{"formula": "Mg3WN4", "sg": "P63mc", "xc": "HSE06", "atomic volume [A^3/atom]": 12.8}
{"formula": "Ta28HgTe4Se4", "sg": "I4/mmm", "xc": "r2SCAN+rVV10", "bulk modulus B_0 [GPa]": 88}
{"formula": "InAl4", "sg": "P-3", "case": "(0001) surface", "xc": "the study of adsorption in HSE06+D4 (starting from r2SCAN's structures)", "ΔE_O* (HSE06+D4) [eV]": 0.67}
{"formula": "Ca3AlO", "sg": "Pm-3m", "xc": "r2SCAN", "formation energy [eV/atom]": -1.40}
{"formula": "TlCa2V3O10", "sg": "P21/m", "xc": "HSE06", "calculated energy gap [eV]": 4.12}
{"formula": "IrVO4", "sg": "I41md", "xc": "HSE06", "maximum atomic magnetic moment μ_max [μ_B]": 0.86, "saturation magnetic polarisation J_s [T]": 0.38}
{"formula": "Tl4Nb2S11", "sg": "C2", "case": "(101) surface plane", "xc": "r2SCAN", "VBM depth below vacuum [eV]": 5.17}
{"formula": "GaAl3N4", "sg": "Cm", "case": "(10-1) surface", "xc": "r2SCAN+rVV10", "surface formation energy [J m⁻²]": 2.48}
{"formula": "PaOF3", "sg": "R-3c", "case": "(01-12) surface", "xc": "r2SCAN+rVV10", "surface formation energy [J m⁻²]": 0.67}
{"formula": "Co2Ni5Ga4Sb4", "sg": "R3m", "xc": "r2SCAN+rVV10", "G-modulus [GPa]": 69, "E-modulus [GPa]": 177}
{"formula": "MgTh2N3", "sg": "Immm", "xc": "r2SCAN", "formation energy [eV/atom]": -1.52}
{"formula": "Nb11VSi11B", "sg": "Amm2", "case": "(231) surface", "xc": "r2SCAN", "surface formation energy [J m⁻²]": 1.50}